Simulation summary

[rev-vdW-DF2//r2SCAN+rVV10] amorphous InGaZnO4 with a surface OH density of 6.9 nm⁻², reaction O-H* + Zr(NEtMe)4 → O-Zr(NEtMe)3* + HNEtMe (first ligand exchange), calculated in a cell of 1.16 square nanometers (remark: not checked against measurements; one patch of a glass that a learned potential made; the path is probably at a poor site): net energy change from isolated reactants to isolated products = -1.87 eV, reaction energy from isolated reactants to adsorbed products (before desorption) = -1.94 eV, volatile by-product desorption energy = 0.07 eV
[r2SCAN+rVV10] clean m-WO3(001) surface with an adsorbed Rh_2 cluster, lowest-energy non-flat-lying structure (remark: an atom lies within the surface): shortest Rh-Rh internuclear distance in the cluster = 2.44 Å, nearest-neighbour distance to surface O = 1.95 Å, net atomic charge summed over the cluster, Bader method = 0.95 e, net spin magnetization of the cluster by Hirshfeld partitioning = 1.0 Bohr magnetons, adhesion energy of the cluster to the support, without cluster relaxation energy (positive = attractive) = 3.91 eV
[G0W0@ωB97X-D3(BJ)//ωB97X-D3(BJ)] gaseous Ta(NtBu)(OH)3, name: (tert-butylimido)trihydroxotantalum (remark: not checked against measurements): IE of occupied level 13, numbered from the top with degenerate levels merged = 22.3 eV, IE of occupied level 14, numbered from the top with degenerate levels merged = 22.6 eV, IE of occupied level 15, numbered from the top with degenerate levels merged = 26.5 eV, IE of occupied level 16, numbered from the top with degenerate levels merged = 30.4 eV
[DD-PBE0 on HSE06 geometries] zinc blende Si0.5Ge0.5, Pd at the Si position, an ordered alloy, charge -1, spin 1/2, about C1 symmetry, nucleus: Si with 4 Ge at 2.40 to 2.41 Å, 3.99 Å from the atom with the most spin, mean of 2 alike (remark: not the lowest state that a search found; the ground state is unsure; sensitive to the k-mesh): Voronoi spin population of the atom = 0.030 electrons
[DFT (r2SCAN)] gallium(III) phosphide (GaP) (F-43m), Mg_Ga substitutional defect at a 30° Shockley partial with P core, Burgers vector 1/6⟨112⟩, line along ⟨110⟩, glide plane (111), core structure: glide set, with its core atoms paired along the line, one defect per 15.4 Å of line (remark: this method missed its lab check in Si; includes the potential of a charged line, which depends on the cell): binding energy to the dislocation in charge state -1 (positive = attractive) = 0.68 eV
[rev-vdW-DF2] Rh(cyclo[CCH2CH2CHCHCH2CH2CH]) adsorbate on O-covered Rh(211) at 15.0 O atoms per nm², 1.07 nm² of surface per periodic cell (remark: the surface itself rearranges; the search may have missed a lower arrangement of the layer): shortest adsorbate-surface Rh-Rh bond length = 2.63 Å, d_min(C–Rh), adsorbate C to surface Rh = 2.07 Å, r_max(Rh–C), adsorbate-internal bonds = 2.13 Å, largest C-C bond length inside the adsorbate = 1.55 Å
[optB88-vdW on rev-vdW-DF2 geometries] bare RuAl(110), ordered monolayer of the alkyne C14H26 (R-C≡CH → RCC* + ½ H2, R = dodecyl), 5.32 molecules per nm², 2 per cell (remark: not checked against measurements; r2SCAN+rVV10's magnetism here may be an artefact): SAM formation energy per molecule vs the unfunctionalized surface and gas-phase precursor (negative if exothermic) = -3.19 eV
[r2SCAN on r2SCAN+rVV10 geometries] OH-terminated m-ZrO2(-111) (4.5 bridging OH nm⁻²), C atom (in C11H19O2; bonded to O and 2 C; one of 2 alike) of reacted 2,2,6,6-tetramethyl-3,5-heptanedione (enol) (split into C11H19O2 (on Zr) and H (on O)), 0.56 nm⁻² coverage (remark: other products may be lower; less sure, as electrons probably drifted into a level that the hole pulls down): q_Bader(C) with the core hole (hole charge included) = -0.38 e, adsorbate's uptake of Bader electrons in response to core ionisation (overstates the charge transfer) = 0.19
[r2SCAN+rVV10] one cobalt atom adsorbed on a 1T-phase PtS2 monolayer (remark: may depend on the cell and k-mesh): nearest-neighbor S distance at the saddle point of the minimum-barrier hop = 2.18 Å, saddle-point height over the outermost atom of the clean surface, lowest-energy hopping path = 1.29 Å, Bader charge at the saddle point for the most favorable hop = 0.66 e, size of the adatom's Hirshfeld spin moment at the activated state of the easiest hop = 2.06 Bohr magnetons
[RPBE//rev-vdW-DF2] the reaction Al(N(CH3)2)3* → Al(N(CH3)2)2* + N(CH3)2* on Al/Sc-terminated Al3Sc(111) precovered with 3.4 N(CH3)2 per nm², 2.03 nm² cell (remark: the layer rearranges into a higher form than its reference, and a lower one may exist; it binds differently on the clean surface): transition-state energy relative to that on the clean surface, both referenced to the gas phase = 2.50 eV
[HSE06 on r2SCAN geometries] Ga-Zn-O in the amorphous phase (Ga:Zn at. ratio 1:1), H atom (neighbours Zn at 1.59 Å (which has 3 O), Zn at 1.79 Å (4 O); nearest O at 2.40 and 2.75 Å) at interstitial H (charge -1; as H on metal; nearest metals Zn at 1.6 Å, Zn at 1.8 Å, Ga at 3.1 Å, Ga at 3.1 Å and Zn at 3.3 Å) (remark: such values missed their lab check, which had only other elements; a learned potential made the glass; usually not the lowest form at this charge): quadrupolar coupling C_Q(²H) = 0.063 MHz, electric field gradient asymmetry parameter = 0.50
[DFT (r2SCAN)] Ga-Zn-O in the amorphous phase (Ga:Zn at. ratio 1:5), O atom (bonded to 1 Ga and 2 Zn; 2.98 Å from the defect) at interstitial H (charge -1; as a hydroxyl; nearest metals Ga at 2.2 Å, Ga at 2.5 Å, Zn at 2.6 Å, Zn at 2.6 Å and Zn at 2.9 Å) (remark: such values missed their lab check; a learned potential made the glass; it may ionize in a larger cell; metals trap two of the electrons, and in HSE06 such forms are almost never as stable as charge +1): ¹⁷O quadrupole coupling constant (C_Q) = 5.32 MHz, electric field gradient asymmetry parameter = 0.18